Task: estimate the r²SCAN result for the Sr-Ca-Pt-Ag compound SrCaPtAg (F-43m, cubic).
Answer: unscreened Drude plasma frequency ħω_p 5.04 eV, first (lowest) plasmon energy 9.80 eV, −ε′/ε″ (633 nm) 0.44, absorptance averaged over the solar spectrum in the opaque limit 43 %, daylight transmission at 10 nm thickness 37 % and mean ε2 over 800–2500 nm (interband only, no Drude term) 9.5

Q: What does r²SCAN give for the Hf-Pt-Bi compound Hf2Pt9Bi (P4/mmm, tetragonal)?
A: The unscreened Drude plasma frequency ħω_p is 2.28 eV, the smallest principal Drude plasma energy ħω_p is 1.62 eV, the first (lowest) plasmon energy is 12.97 eV, the absorptance averaged over the solar spectrum in the opaque limit is 43 %, the daylight transmission at 10 nm thickness is 13 % and the hyperbolic spectral bandwidth Δ(ħω) is 0.00 eV.